Computed values

With r²SCAN+SOC, we obtain for the (110) face of Y4AgAl3 in P4/mmm, No. 123 (12.6 Å film) a DOS near E_F (about ±0.2 eV) of 0.642 states/eV per atom. Calculations on a thin (100)-oriented layer of Sr2Ni3 (about 8 Å thick) with HSE06 hybrid DFT (remark: doubtful: the cells may be in different spin or electronic states, so their differences needn't come from the stated change) yield a DOS near E_F (about ±0.2 eV) of 0.723 states/eV per atom. With r²SCAN+SOC, we obtain for the (010) face of Sc5HfN6 in C2/m, No. 12 (14.2 Å film) a DOS near E_F (about ±0.2 eV) of 0.184 states/eV per atom. Calculations on Mg3ZnIn2 in P4/mmm, No. 123 with WC yield a DOS near E_F (about ±0.2 eV) of 0.389 states/eV per atom. With r2SCAN meta-GGA, we obtain for the (110) face of TiNbMo2 in Fm-3m, No. 225 (4.5 Å film) a DOS near E_F (about ±0.2 eV) of 1.349 states/eV per atom. Calculations on TiTaNb2C3 in R3m, No. 160 with rMS-RPBEl yield a DOS near E_F (about ±0.2 eV) of 0.498 states/eV per atom. Calculations on the (100) surface of LaCoNiAs2 in I-4m2 (6.1 Å film) with HSE06 hybrid DFT yield a DOS near E_F (about ±0.2 eV) of 0.263 states/eV per atom, a spin polarization around the Fermi energy of 5.87 % and a largest local spin magnetic moment μ_spin of 1.786 μB. With HSE03, we obtain for a sheet of AgSeO3 in P21/m (2 layers) a DOS near E_F (about ±0.2 eV) of 0.400 states/eV per atom. Calculations on the (110) face of MoP in I41md, No. 109 (7.9 Å film) with r²SCAN+SOC yield a DOS near E_F (about ±0.2 eV) of 0.764 states/eV per atom. With optPBE-vdW, we obtain for the (100) face of PtNiGa in C2/m, No. 12 (12.0 Å film) a DOS near E_F (about ±0.2 eV) of 0.639 states/eV per atom. With WC, we obtain for the (100) face of BaNi3P2 in C2/m, No. 12 (19.8 Å film) a DOS near E_F (about ±0.2 eV) of 0.731 states/eV per atom. Calculations on Pt5NiGe4 in Amm2 with r2SCAN meta-GGA yield a DOS near E_F (about ±0.2 eV) of 0.402 states/eV per atom. With GGA-PBEsol, we obtain for the (010) surface of Nb2WMo3 in Cmmm (20.2 Å film) (remark: doubtful) a DOS near E_F (about ±0.2 eV) of 0.600 states/eV per atom. Calculations on V2WFe in Fm-3m, No. 225 with DFT-LDA yield a DOS near E_F (about ±0.2 eV) of 0.673 states/eV per atom and an average v_F of 2.457 10⁵ m/s. Calculations on the (10-10) surface of MgRh2 in P63/mmc (4.4 Å film) with HSE12 yield a DOS near E_F (about ±0.2 eV) of 0.539 states/eV per atom. With r2SCAN meta-GGA, we obtain for the (110) face of MgMnAu2 in P4/mmm, No. 123 (6.8 Å film) a DOS near E_F (about ±0.2 eV) of 0.373 states/eV per atom and a largest local spin magnetic moment μ_spin of 4.328 μB. Calculations on the (100) face of Cr2AlB2 MAB phase (8.7 Å film) with GGA-PBEsol yield a DOS near E_F (about ±0.2 eV) of 0.508 states/eV per atom, a spin polarization around the Fermi energy of 40.78 % and a largest local spin magnetic moment μ_spin of 1.816 μB. Calculations on the (10-11) surface of V6Fe7 in R-3m (3.9 Å film) with r2SCAN meta-GGA (remark: doubtful) yield a DOS near E_F (about ±0.2 eV) of 0.751 states/eV per atom, a spin polarization around the Fermi energy of -17.81 % and a largest local spin magnetic moment μ_spin of 3.085 μB. Calculations on the (100) face of HfMn4As2 in P42/mnm, No. 136 (3.5 Å film) with HSE06 hybrid DFT yield a DOS near E_F (about ±0.2 eV) of 0.414 states/eV per atom, a spin polarization around the Fermi energy of -19.62 % and a largest local spin magnetic moment μ_spin of 4.155 μB. With r2SCAN meta-GGA, we obtain for the (10-10) face of CeSn in P63/mmc, No. 194 (3.8 Å film) (remark: doubtful) a DOS near E_F (about ±0.2 eV) of 1.696 states/eV per atom. With r2SCAN meta-GGA, we obtain for the (010) surface of Sc6IrAg5 in Cmmm (21.4 Å film) a DOS near E_F (about ±0.2 eV) of 0.740 states/eV per atom. With r2SCAN meta-GGA, we obtain for the (111) face of Ti3Sb in Pm-3m, No. 221 (11.8 Å film) a DOS near E_F (about ±0.2 eV) of 1.249 states/eV per atom. With DFT-LDA, we obtain for the (10-10) face of Pd2AgSn2 in P-3m1, No. 164 (3.9 Å film) a DOS near E_F (about ±0.2 eV) of 0.505 states/eV per atom. With vdW-DF3-opt2, we obtain for the (010) surface of NiCu2Al2 in Cm (7.1 Å film) (remark: doubtful) a DOS near E_F (about ±0.2 eV) of 0.335 states/eV per atom. With GGA-PBEsol, we obtain for the (10-10) face of Ca3Pd2Ga3Ge in P-62m, No. 189 (12.6 Å film) a DOS near E_F (about ±0.2 eV) of 0.412 states/eV per atom. Calculations on a thin (001)-oriented layer of TiMoAl4 (about 12 Å thick ({001} on the underlying tetragonal axes), with Cu for the outermost Ti) with r2SCAN meta-GGA yield a DOS near E_F (about ±0.2 eV) of 0.714 states/eV per atom. With GGA-PBEsol, we obtain for the (001) face of Ag4Cu in Cmcm, No. 63 (8.0 Å film) (remark: doubtful: the k-mesh, or the interpolation on it, may be too coarse) a DOS near E_F (about ±0.2 eV) of 0.310 states/eV per atom. Calculations on La2SnO in P4/nmm, No. 129 with GGA-PBEsol yield a DOS near E_F (about ±0.2 eV) of 0.268 states/eV per atom. With vdW-DF2, we obtain for Ca5Ag in C2/m, No. 12 a DOS near E_F (about ±0.2 eV) of 1.100 states/eV per atom. Calculations on the (110) face of Mg3La4Sc in P4/mmm, No. 123 (13.7 Å film) with r2SCAN meta-GGA yield a DOS near E_F (about ±0.2 eV) of 1.255 states/eV per atom. Calculations on the (101) face of TiAu4 in I4/m, No. 87 (13.5 Å film) with HSE06 hybrid DFT yield a DOS near E_F (about ±0.2 eV) of 0.356 states/eV per atom. Calculations on the (010) face of Mg2Y2Cu in Ibam, No. 72 (13.5 Å film) with HSE06 hybrid DFT yield a DOS near E_F (about ±0.2 eV) of 0.724 states/eV per atom.